At the r²SCAN + T-matrix and Boltzmann transport level, an interstitial platinum atom in 4H-silicon carbide (4H phase, neutral defects at a density of 1×10^20 cm^-3) (remark: this method missed its lab check) shows a mean phonon-defect scattering rate (2 THz) of 12 ns⁻¹, a mean phonon-defect scattering rate (3 THz) of 740 ns⁻¹, a mean phonon-defect scattering rate (4 THz) of 210 ns⁻¹, a mean phonon-defect scattering rate (6 THz) of 160 ns⁻¹, a mean phonon-defect scattering rate (8 THz) of 170 ns⁻¹ and a mean phonon-defect scattering rate (12 THz) of 140 ns⁻¹.